{"formula": "Ta2WPtSi2Ge2", "sg": "Pm", "xc": "PET-OMat-S (machine-learned potential)", "B_0 [GPa]": 156}
{"formula": "Cs2ZrI6", "sg": "Fm-3m", "case": "(111) surface, 20.0 Å film", "xc": "TPSS", "ionisation energy [eV]": 5.66}
{"formula": "W2S3Se", "sg": "Pm", "case": "sheet, 2 layers", "xc": "rev-vdW-DF2", "remark": "doubtful", "conduction band minimum below the vacuum level [eV]": 4.60}
{"formula": "N-phase NaNbO3", "case": "O-site N (N(O)), 16.7% N doping", "xc": "GGA-PBEsol", "total spin magnetic moment of the cell [Bohr magnetons]": 1, "largest atomic spin magnetic moment [Bohr magnetons]": 0.562}
{"formula": "ordered Ga0.5Al0.5N", "sg": "P4/mmm", "case": "(1 1 0) facet, 4.1 Å slab", "xc": "PBE+D3(BJ)", "remark": "doubtful: it includes the strain energy of another functional's geometry", "surface energy γ [J m⁻²]": 1.65}
{"formula": "In3GaAs2Sb2", "sg": "Pm", "case": "neutral In self-interstitial (In(i)), 32-atom host supercell, chemical potentials taken from the elemental phases", "xc": "GGA-PBEsol", "E_form [eV]": 1.08}
{"formula": "Th2CeO6", "sg": "Immm", "case": "neutral Th vacancy, 36-atom cell", "xc": "HSEsol", "calculated largest eigenvalue gap in the neighborhood of the Fermi level [eV]": 2.150, "calculated gap between the highest occupied and lowest unoccupied levels [eV]": 0.000, "total spin magnetic moment of the cell [Bohr magnetons]": 4, "largest atomic spin magnetic moment [Bohr magnetons]": 0.513}
{"formula": "SnPbSi2Ge4", "sg": "I-4", "case": "neutral Si self-interstitial (Si(i)), 32-atom host supercell, chemical potentials taken from the elemental phases", "xc": "GGA-PBEsol", "E_form [eV]": 2.55}